Calculations on orthorhombic ZrTi2N in Cmmm, #65 with SevenNet-l3i5 (machine-learned potential) yield a lowest zone-center optical phonon frequency (negative if imaginary) of 132.6 1/cm.
Calculations on rhombohedral Ti2SiC in R3m, #160 with hybrid DFT (HSE06) yield a lowest zone-center optical phonon frequency (negative if imaginary) of 193.1 1/cm.
With PET-OMAD-S (machine-learned potential), we obtain for tetragonal Ta2Ag in I4/mmm, #139 a lowest zone-center optical phonon frequency (negative if imaginary) of 100.0 1/cm.
Calculations on hexagonal NbAuAl in P-6m2, #187 (same cell size and shape as HfAuAl) with MACE-MPA-0 (machine-learned potential) yield a lowest zone-center optical phonon frequency (negative if imaginary) of 62.95 1/cm.
Calculations on TaCoGe in P4/nmm (+1.5% uniaxial strain along [001], other dimensions held) with SevenNet-l3i5 (machine-learned potential) yield a lowest zone-center optical phonon frequency (negative if imaginary) of 71.87 1/cm.
With PET-OMat-S (machine-learned potential), we obtain for Cd3ZnIn2 in P4/mmm (remark: doubtful: it relaxed to a cell whose proportions differ from the given one's by over 8%) a lowest zone-center optical phonon frequency (negative if imaginary) of 23.97 1/cm.
With DFT (r2SCAN), we obtain for tetragonal Mn4CoPd in P4/mmm, #123 (remark: doubtful: it relaxed to a cell whose proportions differ from the given one's by over 8%) a lowest zone-center optical phonon frequency (negative if imaginary) of 85.30 1/cm.
Calculations on B2 PdIn ((111) plane strained biaxially by +1%) with DFT (r2SCAN) yield a lowest zone-center optical phonon frequency (negative if imaginary) of 129.5 1/cm.
Calculations on tetragonal Co2CrSe4 in P-42m, #111 with r²SCAN+rVV10 (remark: doubtful) yield a lowest zone-center optical phonon frequency (negative if imaginary) of -282.4 1/cm.
Calculations on monoclinic HgZnCdSe3 in Cc, #9 (uniaxial [010] strain of +2%) with Stillinger-Weber (force field) yield a lowest zone-center optical phonon frequency (negative if imaginary) of 59.41 1/cm.
With vdW-DF-cx, we obtain for monoclinic LiYCl4 in C2/m, #12 a lowest zone-center optical phonon frequency (negative if imaginary) of 66.76 1/cm.
With Stillinger-Weber (force field), we obtain for orthorhombic Cd4ZnS4Te in Imm2, #44 a lowest zone-center optical phonon frequency (negative if imaginary) of 48.21 1/cm.
Calculations on trigonal CaBe2As2 in P-3m1, #164 with DFT (LDA) yield a lowest zone-center optical phonon frequency (negative if imaginary) of 86.71 1/cm.
Calculations on rhombohedral In5Al2Sb7 in R3m, #160 with PET-OMat-S (machine-learned potential) yield a lowest zone-center optical phonon frequency (negative if imaginary) of 18.71 1/cm, a directionally averaged lattice thermal conductivity κL at 300 K of 8.093 W/mK, a lattice thermal conductivity perpendicular to the c axis at 300 K of 8.896 W/mK, a c-axis component of the lattice thermal conductivity tensor at 300 K of 6.486 W/mK and an orientation-averaged phonon thermal conductivity at 300 K for isotopically pure material of 8.141 W/mK.
With DFT (PBEsol), we obtain for cubic Ra2LaMoO6 in Fm-3m, #225 ((001) plane strained biaxially by -1.5%) a lowest zone-center optical phonon frequency (negative if imaginary) of -82.72 1/cm.
With DFT (r2SCAN), we obtain for Sr2MnSnO6 in I4/m (+1.2% biaxial strain in the (001) plane) a lowest zone-center optical phonon frequency (negative if imaginary) of -68.21 1/cm.
Calculations on trigonal InGa3Te3Se in P3m1, #156 with r²SCAN+D3(BJ) yield a lowest zone-center optical phonon frequency (negative if imaginary) of 16.47 1/cm.
Calculations on Sn4Si3C in P3m1 with MACE-MPA-0 (machine-learned potential) yield a lowest zone-center optical phonon frequency (negative if imaginary) of 43.28 1/cm.
With DFT (PBEsol), we obtain for anatase hafnium(IV) oxide in I41/amd, #141 a lowest zone-center optical phonon frequency (negative if imaginary) of 115.5 1/cm.
With r²SCAN+D3(BJ)-ATM, we obtain for BaCdOS in P63mc a lowest zone-center optical phonon frequency (negative if imaginary) of 48.68 1/cm, a direction-averaged optical dielectric constant of 4.579, an isotropically averaged refractive index n(λ → ∞) of 2.140 and a double refraction (ne − no) of -0.175.
Calculations on tetragonal HfAg5 in P4/mmm, #123 with DFT (PBEsol) yield a lowest zone-center optical phonon frequency (negative if imaginary) of 58.00 1/cm.
With optB88-vdW, we obtain for trigonal Ca2YS3 in P-3m1, #164 a lowest zone-center optical phonon frequency (negative if imaginary) of 119.7 1/cm.
Calculations on trigonal Ta2WMoC4 in P3m1, #156 with PET-OMAD-S (machine-learned potential) yield a lowest zone-center optical phonon frequency (negative if imaginary) of 86.42 1/cm.
With DFT (r2SCAN), we obtain for Cd5S4Te in P3m1 a lowest zone-center optical phonon frequency (negative if imaginary) of 14.60 1/cm.
Calculations on cubic Mg2LuAg in F-43m, #216 with DFT (PBEsol) yield a lowest zone-center optical phonon frequency (negative if imaginary) of 97.32 1/cm, a λep of 0.299 and a mean free path le of conduction electrons at 300 K of 9.069 nm.
Calculations on pyrite palladium diselenide (at 16 gigapascals) with SG4 yield a lowest zone-center optical phonon frequency (negative if imaginary) of 42.92 1/cm.
Calculations on tetragonal CaMgZn2In in I-4m2, #119 (same cell size and shape as CaMgZn2Al) with DFT (PBEsol) yield a lowest zone-center optical phonon frequency (negative if imaginary) of 95.47 1/cm.
Calculations on trigonal K2CoO2F in P-3m1, #164 with DFT (r2SCAN) yield a lowest zone-center optical phonon frequency (negative if imaginary) of 112.6 1/cm.
Calculations on ScOF in F-43m with B1WC yield a lowest zone-center optical phonon frequency (negative if imaginary) of 281.5 1/cm.
Calculations on trigonal WTiC2 in P31m, #157 with PET-OMat-S (machine-learned potential) yield a lowest zone-center optical phonon frequency (negative if imaginary) of 118.4 1/cm.
Calculations on rhombohedral MgZnSe2 in R-3m, #166 ((0001) plane strained biaxially by +2%) with DFT (PBEsol) yield a lowest zone-center optical phonon frequency (negative if imaginary) of 36.23 1/cm.
Calculations on Cs2AgCl7 in I4/mmm (+0.8% uniaxial strain along [001]) with DFT (PBEsol) yield a lowest zone-center optical phonon frequency (negative if imaginary) of 34.16 1/cm.